* HgGa2Si4Se2 [P63/mmc], carriers: electrons: HSE minimum eigenvalue of the electron effective mass tensor at the HSE06 level 0.30 m0, HSE06 conduction-band effective mass in the heavy-mass direction 0.93 m0, assured electron density-of-states effective mass (HSE06) 1.30 m0, n-type Fermi surface complexity factor N_v*K* from HSE06 7, assured electron complexity factor (HSE06) 6.7, minimum vertical separation between the two lowest conduction bands near the CBM (HSE06) 0.00 eV